crystal  functional  remark  result
MgCl2 on PtSeS  HSE06 with r²SCAN's spin-orbit shift  -  calculated E_g(PtSeS) 2.11 eV; calculated E_g(MgCl₂) 7.44 eV
HfS₂/GaS van der Waals heterostructure  HSE06 with r²SCAN's spin-orbit shift  -  calculated E_g(GaS) 3.30 eV; calculated E_g(HfS₂) 2.01 eV
BiITe on Cu2WS4  HSE06 with r²SCAN's spin-orbit shift  -  calculated E_g(Cu₂WS₄) 2.48 eV; calculated E_g(BiITe) 1.17 eV
BiOI on MoS2  HSE06 with r²SCAN's spin-orbit shift  -  calculated E_g(MoS₂) 2.07 eV; calculated E_g(BiOI) 2.01 eV
PtSSe/WSi₂N₄ van der Waals heterostructure  HSE06 with r²SCAN's spin-orbit shift  -  calculated E_g(WSi₂N₄) 2.73 eV; calculated E_g(PtSSe) 2.11 eV
W₀.₇₅Mo₀.₂₅S₂/ZrS₂ van der Waals heterostructure  HSE06 with r²SCAN's spin-orbit shift  -  calculated E_g(ZrS₂) 1.98 eV; calculated E_g(W0.75Mo0.25S2) 2.05 eV
PbI2 on InSe  HSE06 with r²SCAN's spin-orbit shift  -  calculated E_g(InSe) 2.39 eV; calculated E_g(PbI₂) 2.54 eV
InSe/PtSeS van der Waals heterostructure  HSE06 with r²SCAN's spin-orbit shift  -  calculated E_g(PtSeS) 2.11 eV; calculated E_g(InSe) 2.39 eV
Mg(OH)₂/WSe₂ van der Waals heterostructure  HSE06 with r²SCAN's spin-orbit shift  -  calculated E_g(WSe₂) 1.72 eV; calculated E_g(Mg(OH)₂) 4.69 eV
CdCl₂/ZrNI van der Waals heterostructure  HSE06 with r²SCAN's spin-orbit shift  -  calculated E_g(ZrNI) 1.17 eV; calculated E_g(CdCl₂) 5.39 eV
BiOCl/antimonene van der Waals heterostructure  HSE06 with r²SCAN's spin-orbit shift  -  calculated E_g(antimonene) 1.47 eV; calculated E_g(BiOCl) 3.51 eV
CaI2 on PtSe2  HSE06 with r²SCAN's spin-orbit shift  -  calculated E_g(PtSe₂) 1.74 eV; calculated E_g(CaI₂) 4.65 eV
W₀.₇₅Mo₀.₂₅Te₂/WS₂ van der Waals heterostructure  HSE06 with r²SCAN's spin-orbit shift  -  calculated E_g(WS₂) 2.04 eV; calculated E_g(W0.75Mo0.25Te2) 1.22 eV
CH on BiOI  HSE06 with r²SCAN's spin-orbit shift  unreliable, as it has next to no gap  calculated E_g(BiOI) 2.01 eV; calculated E_g(CH) 4.32 eV
HfS2 on WS2  HSE06 with r²SCAN's spin-orbit shift  -  calculated E_g(WS₂) 2.04 eV; calculated E_g(HfS₂) 2.01 eV
CaI₂/GaGeTe van der Waals heterostructure  HSE06 with r²SCAN's spin-orbit shift  -  calculated E_g(GaGeTe) 1.58 eV; calculated E_g(CaI₂) 4.65 eV
W₀.₅Mo₀.₅S₂/MgAl₂S₄ van der Waals heterostructure  HSE06 with r²SCAN's spin-orbit shift  -  calculated E_g(MgAl₂S₄) 3.02 eV; calculated E_g(W0.5Mo0.5S2) 2.05 eV
SnO/W₀.₅Mo₀.₅Te₂ van der Waals heterostructure  HSE06 with r²SCAN's spin-orbit shift  -  calculated E_g(W0.5Mo0.5Te2) 1.29 eV; calculated E_g(SnO) 3.96 eV
BiOCl/W₀.₇₅Mo₀.₂₅S₂ van der Waals heterostructure  HSE06 with r²SCAN's spin-orbit shift  -  calculated E_g(W0.75Mo0.25S2) 2.05 eV; calculated E_g(BiOCl) 3.51 eV
Mg(OH)₂/MgAl₂S₄ van der Waals heterostructure  HSE06 with r²SCAN's spin-orbit shift  -  calculated E_g(MgAl₂S₄) 3.02 eV; calculated E_g(Mg(OH)₂) 4.69 eV
GaS/In2Se3-up van der Waals heterostructure  HSE06 with r²SCAN's spin-orbit shift  -  calculated E_g(In₂Se₃-up) 1.50 eV; calculated E_g(GaS) 3.30 eV
BiTeCl on WSeTe  HSE06 with r²SCAN's spin-orbit shift  unreliable, as it has next to no gap  calculated E_g(WSeTe) 1.49 eV; calculated E_g(BiTeCl) 1.54 eV
WSeS/W₀.₅Mo₀.₅Se₂ van der Waals heterostructure  HSE06 with r²SCAN's spin-orbit shift  -  calculated E_g(W0.5Mo0.5Se2) 1.76 eV; calculated E_g(WSeS) 1.90 eV
CdBr₂/ZrSeS van der Waals heterostructure  HSE06 with r²SCAN's spin-orbit shift  -  calculated E_g(ZrSeS) 1.38 eV; calculated E_g(CdBr₂) 4.38 eV
HfSeS/SnS van der Waals heterostructure  HSE06 with r²SCAN's spin-orbit shift  -  calculated E_g(SnS) 2.13 eV; calculated E_g(HfSeS) 1.41 eV
PtSSe/W₀.₂₅Mo₀.₇₅Te₂ van der Waals heterostructure  HSE06 with r²SCAN's spin-orbit shift  -  calculated E_g(W0.25Mo0.75Te2) 1.33 eV; calculated E_g(PtSSe) 2.11 eV
ZrSe₃/HgI₂ van der Waals heterostructure  HSE06 with r²SCAN's spin-orbit shift  -  calculated E_g(HgI₂) 2.56 eV; calculated E_g(ZrSe₃) 1.22 eV
GaSe/WTeS van der Waals heterostructure  HSE06 with r²SCAN's spin-orbit shift  -  calculated E_g(WTeS) 1.65 eV; calculated E_g(GaSe) 2.98 eV
Bi2Te3 on HfNBr  HSE06 with r²SCAN's spin-orbit shift  -  calculated E_g(HfNBr) 2.97 eV
MoSeTe/PtS₂ van der Waals heterostructure  HSE06 with r²SCAN's spin-orbit shift  -  calculated E_g(PtS₂) 2.62 eV; calculated E_g(MoSeTe) 1.59 eV
MoS₂/PtO₂ van der Waals heterostructure  HSE06 with r²SCAN's spin-orbit shift  -  calculated E_g(PtO₂) 3.43 eV; calculated E_g(MoS₂) 2.07 eV
HfNBr/HfNI van der Waals heterostructure  HSE06 with r²SCAN's spin-orbit shift  -  calculated E_g(HfNI) 1.37 eV; calculated E_g(HfNBr) 2.97 eV